DFT results

| compound | symmetry | system | theory | remark | electron affinity [eV] |
|---|---|---|---|---|---|
| Ba2SrO3 | Immm | (101) surface, ending in BaO over SrO, from the bulk band edges | HSE06 | - | 0.23 |
| M-type GdTaO$_{4}$ | C2/c | (110)-oriented surface, terminated by GdO over O, from the bulk band edges | HSE06 | - | 0.48 |
| monoclinic NaPr$_{2}$OsO$_{6}$ | P2$_{1}$/c | (010)-oriented surface, terminated by O over O and Pr, from the bulk band edges | r2SCAN | 4f levels left out | 3.49 |
| monoclinic Ag$_{2}$Al$_{2}$TeSe$_{3}$ | C2 | (110)-oriented surface, terminated by Ag over Se, from the bulk band edges | r²SCAN+rVV10 | - | 4.06 |
| monoclinic BaMo$_{2}$O$_{2}$(P$_{2}$O$_{7}$)$_{2}$ | P2$_{1}$/c | (10$\bar{2}$)-oriented surface, terminated by O (out of 3 O) over 2 O (out of 3 O) and P, from the bulk band edges | HSE06 | - | 5.64 |
| SrCuSF | P4/nmm | (101) surface, ending in S over CuF, from the bulk band edges | r2SCAN | - | 2.25 |
| schafarzikite-type NiSb$_{2}$O$_{4}$ | - | (110)-oriented surface, terminated by O over Sb and O, from the bulk band edges | HSE06 | - | 4.00 |
| Sr2PO3N | Pnma | (101) surface, ending in 2 O over Sr, from the bulk band edges | r2SCAN | - | 0.07 |
| rhombohedral MgSnF$_{6}$ | R$\bar{3}$ | (01$\bar{1}$2)-oriented surface, terminated by half a layer of F over 2 F and MgSn, from the bulk band edges | HSE06 | - | 4.78 |
| antiperovskite Na$_{3}$OCl | - | (100)-oriented surface, terminated by NaCl over Na$_{2}$O, from the bulk band edges | HSE06 | - | 1.04 |
| cubic K$_{2}$Sn$_{2}$O$_{3}$ | - | (100)-oriented surface, terminated by half a layer of K$_{4}$O$_{2}$ over O, from the bulk band edges | HSE06 | The ionisation energy lies outside the usual range, so it may be wrong | -0.44 |
| vivianite (Fe$_{3}$(PO$_{4}$)$_{2}$·8H$_{2}$O) | - | (22$\bar{1}$)-oriented surface, terminated by 2 H (out of FePOH$_{2}$) over H, O$_{2}$H (out of O$_{3}$H$_{2}$), O (out of OH), H (out of OH), OH (out of O$_{3}$H$_{2}$), FePO (out of FePOH$_{2}$) and OH$_{2}$, from the bulk band edges | r²SCAN+U+rVV10 | - | 1.36 |